Computed values

r2SCAN+rVV10 gives NaTlO2 (10-14) [R-3m]/silicon (111) [Fd-3m] a shortest distance across of 1.60 Å. r2SCAN+rVV10 gives Fd-3m PrPt2(110) on Pnma LaAsTe(001) (remark: this method failed a lab check: work of separation) a work of separation of 2.02 J/m². r2SCAN+rVV10 predicts that thorium monotelluride (100) [Pm-3m]/tungsten diphosphide (111) [Cmc2_1] has a work of separation of 3.68 J/m², a shortest distance across of 2.65 Å and a contact potential of -0.66 eV. r2SCAN with HSE06 band edges gives a-Al2O3 with a largely disordered Sr3Ir overlayer, with 2 O/nm² at the interface (remark: a learned potential made the glass; doubtful) a hole barrier of 5.559 eV. r2SCAN with HSE06 band edges gives a-ZrO2 with a Mo3Au overlayer (remark: a learned potential made the glass; doubtful) a hole barrier of 3.676 eV. r2SCAN+rVV10 with HSE06 band edges gives La2BiO2 (103) [I4/mmm] deposited on AlInP2 (100) [P-4m2] [zincblende (110)] (remark: this method failed a lab check: a barrier's change between two metals on one substrate) an electron barrier of 1.25 eV and a hole barrier of 0.93 eV. r2SCAN+rVV10 gives molybdenum dioxide (010) [P2_1/c]/yttrium scandate (110) [Pnma] a shortest distance across of 1.88 Å and an interface dipole of 0.16 eV. dielectric-dependent PBE0 gives amorphous Si2Ta2O9 on 4H-SiC (remark: a learned potential made the glass) a theoretical insulator gap of 6.757 eV. r2SCAN+rVV10 with HSE06 band edges gives a zinc fluoride (100) [P4_2/mnm]/tellurium dioxide (101) [P4_12_12] heterostructure a valence offset (film less substrate) of -2.60 eV and a conduction offset (film less substrate) of -0.57 eV. a dielectric-dependent hybrid + spin-orbit coupling predicts that the junction between lead metastannate and barium titanate, coherently strained to (001)-oriented PbSnO3 (remark: this method failed a lab check: barrier for electrons) has an electron barrier from the first layer into the second of -0.205 eV. r2SCAN+rVV10 gives TiRu (100) [Pm-3m]/tantalum nitride (100) [Fm-3m] a work of separation of 5.05 J/m², a shortest distance across of 1.98 Å and a contact potential of 0.86 eV. HSE06 + spin-orbit coupling gives the junction between zinc telluride and Hg0.625Zn0.0625Cd0.3125Se, coherently strained to (001)-oriented GaSb an electron barrier from the first layer into the second of -2.004 eV, a hole barrier from the first layer into the second of 0.376 eV, a theoretical first layer's gap of 1.959 eV and a theoretical second layer's gap of 0.331 eV.